{"compound": "amorphous HfO2 film surface with an areal OH density of 6.7/nm²", "system": "reaction [C6H6N]* + Hf(OiPr)4 → OiPr* + [C6H6N]Hf(OiPr)3 (Hf(OiPr)4 = tetraisopropoxohafnium) at a full inhibitor layer of aniline (bound by aniline + OH* → C6H6N* + H2O; 4.2 per nm²), 1.19 nm² cell", "method": "optB88-vdW//r2SCAN+rVV10", "remark": "not checked against measurements; one patch of a glass that a learned potential made; the separated products may be too high", "ΔE_rxn (separated reactants → separated products) [eV]": 0.67}